Calculations on the recoil ejection of P from the surface of bare InP(110) (kick along the outward normal to the P atom, which has 3 P-In bonds to the surface and lies 0.01 Å below the highest atom, 1.47 nm² cell at 0 K) with DFT (r2SCAN) yield a mean length of its P-In bonds to the surface before the kick of 2.53 angstrom, a net Bader charge of the kicked phosphorus atom prior to recoil of -0.80 e and an average net atomic charge (Bader) per In atom bonded to it before the recoil is applied of 0.86 e.